Computed values

Compound; Symmetry; System; Functional; Remark; Result
ruthenium monosilicide; Pm-3m, #221; freestanding 1.9-nm-thick (100)-oriented thin film, 13 atomic layers, both faces Si-terminated, 300 K, current along [010]; RPBE on rescaled r2SCAN geometries; not checked against measurements; "ballistic conductance per unit width 16.2 G₀/nm; area-specific ballistic conductance G_bal/A 0.656 ×10¹⁵ S/m²; Sharvin conductance per unit area relative to the bulk value 1.48; bulk-normalized conductivity (CRTA, same τ as bulk) 0.802"
gaseous Sn(OH)(dmamp); -; name: (1-dimethylamino-2-methyl-2-propoxo)(hydroxo)tin; ωB97M-V//ωB97X-D3(BJ); -; energy change of the cation on relaxation from the neutral geometry -0.51 eV
a-Ga-Zn-O (cation ratio Ga:Zn = 1:1); -; "Zn atom (neighbours O at 1.93, 1.98 and 2.10 Å; nearest metal Ga at 2.84 Å; 1.86 Å from the defect) at an O vacancy (charge +1; the missing O was bonded to 2 Ga and 2 Zn; nearest metals Zn at 1.9 Å, Ga at 2.0 Å, Ga at 2.5 Å, Zn at 2.6 Å and Zn at 3.1 Å)"; LAK on r2SCAN geometries; "not checked against measurements; a learned potential made the glass; the isotropic part lacks core polarization; this form is never the stable one in HSE06"; "A_iso(⁶⁷Zn) 237 MHz; ⁶⁷Zn HFC tensor principal value of least magnitude 225 MHz; intermediate-magnitude principal value of the ⁶⁷Zn hyperfine tensor 228 MHz; largest-magnitude principal component of the zinc-67 hyperfine interaction 258 MHz"
gaseous ZrCl4(thf)⁻; -; doublet, anion of: tetrachloro(tetrahydrofuran)zirconium; ωB97X-D3(BJ); -; "highest Hirshfeld atomic spin density on any Cl atom 0.05; Hirshfeld spin population on the tetrahydrofuran ligand 0.04"